Within PBEsol on r2SCAN+rVV10 geometries, a slab model of the orthorhombic Pca21 ZrO₂ (100) surface (free-standing, 6 cation layers) (polar axis c, 1×2 cell, bare, doped with 1 Al for Zr and 1 interstitial H per 51 Å² cell, dopants in the second cation layer) (remark: not checked against measurements; the doped film is only metastable) is found to have a solution energy (taking up corundum and H2O and giving off monoclinic ZrO2) of 0.192 eV per Al and a change on doping in the vacuum-level step (face near the dopants minus far face) of -0.30 eV. Within B2GP-PLYP-D3(BJ)//ωB97X-D3(BJ), the gas-phase ion-pair formation e⁻ + AlH(SiMe3) → AlH⁻ + SiMe3⁺ + e⁻ (remark: not checked against measurements) is found to have a thermochemical threshold energy at 0 K of 7.59 eV. The reaction B2H6 → B2H5* + H* on buckled-dimer p(2×2) phase of the clean (100) face of germanium (1.28 nm² supercell) was studied in optB88-vdW//r2SCAN+rVV10 (remark: not checked against measurements; other bonds change too), where its reaction energy (from the separated reactants to the adsorbed products) equals -0.93 eV. Within DFT-r2SCAN, an O atom (bonded to 2 Ga and 1 Zn; 2.97 Å from the defect) at an O vacancy holding one H (charge -1; as H on metal; the missing O was bonded to 2 Ga and 2 Zn; nearest metals Zn at 1.3 Å, Zn at 1.6 Å, Ga at 2.3 Å, In at 2.8 Å and Ga at 3.2 Å) in amorphous InGaZnO₄ quenched at 3 K/ps (remark: such values missed their lab check; a learned potential made the glass; it may ionize in a larger cell; metals trap two of the electrons, and in HSE06 such forms are almost never as stable as charge +1) is found to have a quadrupole coupling C_Q of ¹⁷O of 3.80 MHz and a field-gradient asymmetry η of 0.63. the oxidation of the Ge–Si linkage in the SiGe model compound Ge(GeH₃)₂(OH)–SiH₃ with AcOOH in H2O (1 M etchant, +3 explicit H2O, multi-step oxidation) was studied in ωB97M-V/SMD//B3LYP-D4 (remark: this method missed its lab check; the vibrations don't confirm a saddle), where its Gibbs energy of the first transition state relative to the separated reactants (Si-O forms, 25 °C) equals 72.3 kJ/mol. Within scalar-relativistic r2SCAN, the K–Tc pair (neutral atoms, isolated) (lowest electronic state found, positive when Tc carries the partial positive charge) is found to have a dipole moment (0.6 Å apart) of 0.54 D, a dipole moment (0.7 Å apart) of 1.68 D, a dipole moment (0.8 Å apart) of 3.45 D, a dipole moment (0.9 Å apart) of 2.70 D, a dipole moment (1 Å apart) of 1.03 D and a dipole moment (1.1 Å apart) of 0.80 D. Within DFT-r2SCAN, 3C-SiC (F-43m) with Bi on 6.25% of the C sites (3.0×10²¹ cm⁻³) (periodic array of neutral dopants, at the undoped r2SCAN lattice, no spin-orbit coupling) (remark: not checked against measurements; the valence band edge is ill-defined) is found to have a shift on doping of the lowest level into which the valence band edge splits of -0.732 eV, a spectral weight of the lowest level into which the valence band edge splits of 48 %, a shift on doping of the second-lowest level into which the valence band edge splits of 0.847 eV and a spectral weight of the second-lowest level into which the valence band edge splits of 46 %. H_i near the a-ZrO₂/a-SiO₂ interface (host a-ZrO₂, depth from interface 1: 4.6 Å, bonded neighbors: 1 O at q = +1, 3 Zr at q = -1) was studied in DFT-HSE06 (remark: one site in one model; one charge is only metastable; the glass itself may hold the carrier; the H stays a proton, with its electrons on the stack's own atoms; this method missed its lab check; includes rebonding), where its vertical level above valence band of amorphous ZrO2 (charge 0 to +1) equals 3.65 eV, its relaxation energy after the vertical transition (charge 0 to +1) equals 1.67 eV and its mass-weighted displacement ΔQ between the charge states (+1/0) equals 7.2 amu^½ Å. Within PBE0-D3(BJ)/SMD//B3LYP-D4 with 12 explicit outer waters, the aqueous half-reaction [Fe(NH3)6]³⁺ + e⁻ ⇌ [Fe(NH3)6]²⁺ (remark: the method's mean absolute error on like measurements is 0.19 V) is found to have a standard reduction potential vs SHE of 0.95 V. KIn4 in I4/mmm (r2SCAN structure) was studied in PBEsol + Boltzmann transport with a constant mean free path (remark: not checked against measurements), where its transverse orbital magnetoresistance Δρ/ρ (averaged over three axes, with field times mean free path at 100 T nm) equals 3.7 %, its transverse orbital magnetoresistance Δρ/ρ (averaged over three axes, with field times mean free path at 1000 T nm) equals 88 %, its longitudinal orbital magnetoresistance Δρ/ρ (averaged over three axes, with field times mean free path at 100 T nm) equals 1.4 % and its longitudinal orbital magnetoresistance Δρ/ρ (averaged over three axes, with field times mean free path at 1000 T nm) equals 19 %. Within DFT-r2SCAN, wurtzite Al₀.₇₅Sc₀.₂₅N alloyed with B at 2.08% of the cation sites (fully relaxed, one Al₃₅Sc₁₂BN₄₈ SQS, lowest unconstrained polarization switching pathway found for 48 f.u.) (remark: not checked against measurements) is found to have a switching barrier of 66.6 meV per formula unit. Within HISS, near-interfacial V_O defect with one H atom added, a-SiO₂ on a-InGaZnO₄, model #2 (in the amorphous SiO₂, 1.8 Å away from interface 2) (remark: one site in one model; the passivant doesn't stay bonded at the defect; includes a wider rearrangement of the stack; its depth differs with its charge; the same calculation in HSE06 missed its lab check) is found to have a transition level above valence band of amorphous InGaZnO4 (+3/+1) of 2.57 eV.